DFT results

B- and P-doped silica glass with B:P:Si = 3:2:14 (simulated as Si28B6P4O75), reaction Si-O + HCl → Si-Cl + H-O of one molecule with one Si-O bond, reacted configuration for one typical 1.6 Å bond, starting first shell of attacked Si: 4 O, of departing O: 2 Si, starting angle at O 138°
functional: r²SCAN+rVV10
remark: the glass is a bond-switching model; the attacked bond doesn't fully break
Bader charge of the attacked Si: 3.21 e
Bader charge of the leaving O: -1.56 e
Bader charge of the molecule's Cl: -0.75 e
Bader charge of the transferred H: 0.69 e

amorphous SiC:H dielectric whose H atomic fraction is 42% (represented by Si40C44H60), reaction Si-Si + H2S → Si-SH + H-Si of one molecule with one Si-Si bond, after reaction, typical Si–Si bond of 2.47 Å (attacked Si: 3 C, 1 Si, leaving Si: 3 C, 1 Si at 101°, 110°, 119° to the bond)
functional: r²SCAN+rVV10
remark: the glass is a bond-switching model
Bader charge of the attacked Si: 2.68 e
Bader charge of the leaving Si: 2.70 e
Bader charge of the molecule's S: -0.62 e
Bader charge of the transferred H: -0.68 e